Calculated properties

unsupported 8-cation-layer (101) slab cleaved from ferroelectric o-ZrO₂ (Pca21), P ∥ c, 2 × (O → 2 F) per face, 37 Å² cell
functional: r2SCAN+rVV10
remark: not checked against measurements; the bare film is only metastable; it may have no barrier to the lower form; only metastable
ionization energy shift with respect to the bare film (referenced to the bulk band edge, average of both faces): 2.23 eV

unsupported 8-cation-layer (011) slab cleaved from ferroelectric o-HfO₂ (Pca21), polar axis along c, 1 O replaced by NH on each surface per 37 Å² cell
functional: r2SCAN+rVV10
remark: not checked against measurements; the bare film is only metastable; it may have no barrier to the lower form; sensitive to the arrangement of H; only metastable
ionization energy shift with respect to the bare film (referenced to the bulk band edge, average of both faces): -0.15 eV

a free-standing (011) film of 8 cation layers cut from polar orthorhombic (Pca21) Hf0.5Zr0.5O2, polar axis c, Hf and Zr in alternate planes, with 1 × (F⁻ added on the positive face and H⁺ added on the negative face) per 37 Å² cell
functional: one-shot HSE06 on r2SCAN+rVV10 orbitals and geometries
remark: not checked against measurements; the bare film is only metastable; sensitive to the arrangement of H
ionization energy shift with respect to the bare film (referenced to the bulk band edge, average of both faces): 1.13 eV